Simulation summary

compound & symmetry & system & method & remark & result \\
\hline
SiTe & Cmc21 & - & r2SCAN+rVV10 with independent particles and HSE06's gap & - & IPA optical dielectric constant 10.66; polarization anisotropy of the absorption onset 0.43 eV; maximum theoretical power conversion efficiency (PCE) of a solar absorber layer 30 nm thick 10.3 %; optical absorption coefficient α at 589 nm 15.30 per μm \\
MoBeGe & Cmcm & - & r2SCAN & - & net spin moment 0.00 μB/atom \\
KNa3BaP2 & R3m & - & r2SCAN+rVV10 with independent particles and HSE06's gap, where absorption reaches 1 per μm & by direct transitions alone, 0.10 eV above the indirect gap & photon energy at which the absorption coefficient reaches 1 μm⁻¹ 1.56 eV \\
SrHgS2 & Pnnm & temperature: 300 & Boltzmann equation in PET-MAD (on a structure that the potential relaxed and DFT didn't) & - & mean free path above which phonons carry half of the heat at 300 K (Boltzmann transport, machine-learned potential) 53.7 nm \\
HgTaVO6 & Cm & - & r2SCAN+D4 & - & enthalpy of formation -2.28 eV atom⁻¹ \\
LiScO2 & I41/amd & - & r2SCAN & - & ρ 3.42 g/cm3; formation energy ΔEcp relative to the most competing phases -79 meV per atom \\
Ag2PtCl6 & P-31m & - & HSE06 & - & theoretical direct band gap 2.18 eV \\
TiWTc2 & Fm-3m & - & r2SCAN & - & minimum over directions of the r2SCAN phonon-limited resistivity ρ at 300 K 7.73 uOhm cm; resistivity ratio of the least conductive to the most conductive direction at the r2SCAN level 1; electrical resistivity due to phonon scattering at 77 K, calculated with Ziman's formula and the r2SCAN functional 0.82 uOhm cm; temperature coefficient of the phonon-limited resistivity at 300 K in r2SCAN 0.388 % per K; Drude relaxation time at 300 K 34.2 fs; Drude plasma frequency calculated with r2SCAN 4.30 eV \\